First-principles data

Formula, Case, Method, Remark, Result
gas-phase dissociative electron attachment e⁻ + Zr(OEt)3 → Zr(OEt)2 + OEt⁻, -, ωB97M-V//ωB97X-D3(BJ), not checked against measurements; a ground state's spin is unsure; spin-contaminated, thermodynamic energy threshold E_thr at 0 K 3.53 eV
"EtOH adsorbed on hydroxylated wurtzite ZnO(0001), with 5.6 bridging OH per nm²", "coverage 0.92 per nm², intact", rev-vdW-DF2//r2SCAN+rVV10, "not checked against measurements; the slab has an unscreened polarization field; at best metastable, as a reacted form is lower in r2SCAN+rVV10; a bond of the surface opens", "adsorption energy, negative when adsorption is favourable -1.13 eV"
"Si(100)-(2×1), with one F on each dimer atom", "etch step (*Si)GeF3 + F(g) → *Si• + GeF4(g) (F• breaking the last Ge-Si back bond, from the Ge side; once the site has reacted with 2 F2; Ge in place of the reacting Si atom), 1.18 nm² cell", RPBE//r2SCAN+rVV10, not checked against measurements, ΔE (separated reactants → separated products) -3.72 eV
dication [Pd(NH2OH)2(H2O)2]²⁺ in water, "square planar, singlet, ligand bound by 2 amine N, protonated at O on N ×2; ligand, in any protonation state: hydroxylamine", ωB97M-V/SMD//B3LYP-D4 with no outer waters, -, lowest Wiberg bond order from Pd to the ligand's amine N 0.44; highest Wiberg bond order from Pd to the ligand's amine N 0.48; smallest Pd–O(water) Wiberg bond index (WBI) 0.24; Pd–H₂O Wiberg bond order (highest value) 0.26
AlHCl(a) → AlH(a) + Cl(a) on Al3Sc(111)-Al/Sc, -, rev-vdW-DF2, this method puts whole depositions too far uphill, ΔE_rxn (species adsorbed separately) 0.06 eV
amorphous InGaZnO4 of low density (4.75 g/cm³), "O atom (bonded to 2 Ga and 1 Zn; 2.55 Å from the defect) at an O vacancy holding two H (charge 0; as two H on metals; the missing O was bonded to 2 In, 1 Ga and 1 Zn; nearest metals In at 2.0 Å, Ga at 2.3 Å, In at 2.5 Å, Zn at 2.5 Å and Zn at 3.4 Å)", r2SCAN, such values missed their lab check; a learned potential made the glass, ¹⁷O quadrupole coupling constant (C_Q) 5.05 MHz; asymmetry parameter of the nuclear quadrupole interaction 0.87
AsH3 adsorbed on the clean NiAl(110) surface, 1.08 intact molecules per nm², r2SCAN+rVV10, "at best metastable, as a reacted form is lower in r2SCAN+rVV10", shortest As-Ni bond length between adsorbate and surface 2.30 Å; largest change in d(As–H) from the free to the adsorbed molecule -0.004 Å
the reaction CH3C(CH3)N* → CH3C(CH2)N* + H* on Si-terminated NiSi2(111), -, r2SCAN+rVV10//rev-vdW-DF2, not checked against measurements, ΔE_rxn (species adsorbed separately) -0.15 eV
single Ga adatom on a free-standing h-BN monolayer containing a divacancy, -, HSE06+rVV10 on r2SCAN+rVV10 geometries, the same calculation in r2SCAN+rVV10 missed its lab check, "−ΔE_ads at the most stable site, relative to the free atom 6.85 eV; energy at the global minimum site vs. adatom on the pristine sheet -6.54 eV"
gas-phase reaction MoCl5(NMe3) → MoCl5 + NMe3, -, r2SCAN-D4//PBE0-D3(BJ), this method missed its lab check, bond dissociation enthalpy (BDE) at 298 K 80.3 kJ mol⁻¹
free pair of neutral argon and nickel atoms, "lowest potential curve found, separated-atom asymptote set to zero", scalar-relativistic ωB97M-V, not checked against measurements, E_int at R = 1.1 Å 41.02 eV; E_int at R = 1.2 Å 26.34 eV; E_int at R = 1.3 Å 16.74 eV; E_int at R = 1.4 Å 10.52 eV; E_int at R = 1.5 Å 6.579 eV; E_int at R = 1.6 Å 4.144 eV
"Gd-doped layered hexagonal GaN (8.33% of cation sites, layers held flat)", "zero external stress, random alloy modelled by one Ga44Gd4N48 SQS", LDA, not checked against measurements, lattice constant a 3.345 Å; unit-cell edge c 4.678 Å